Computed values

According to DFT (r2SCAN), Zr at the Σ3 (112)[1-10] symmetric tilt grain boundary in bcc Mo (most stable site, one solute atom per 0.73 nm²) has a d_min(Zr-Mo) at the Zr solute of 2.79 angstrom, a net Bader charge of the Zr solute of 1.23 e and a Voronoi polyhedral volume of the Zr solute atom of 17.1 Å³.